{"formula": "rhombohedral Na5Ge2", "sg": "R-3m", "xc": "DFT (PBEsol)", "volume [Å³ per atom]": 23}